When AlZnSbTe (space group Pmm2, #25) is calculated with r2SCAN+rVV10, the net magnetization is 0.0 μB/atom.